C2H6Cu in P21/c / r2SCAN meta-GGA / calculated band gap 0.0 eV
C4F6 in R-3m, at a pressure of 1.5 GPa / r2SCAN+D3(BJ) / calculated band gap 6.4 eV